compound & space group & case & functional & result \\
\hline
MnLiCs$_2$H$_6$ & P-3m1 & O$_\text{H}$ defect, dopant: O, 5.56% & DFT (r2SCAN) & total spin magnetic moment of the cell 7 μB; maximum atom-resolved spin moment 2.796 μB \\
TiW4 & I4/m & (100) surface, 10.6 Å film & DFT (r2SCAN) & ⟨d$_{NN}$⟩ 2.663 angstrom; extent of the slab's atomic coordinates along the surface normal 9.454 angstrom; shortest interatomic distance 2.558 angstrom \\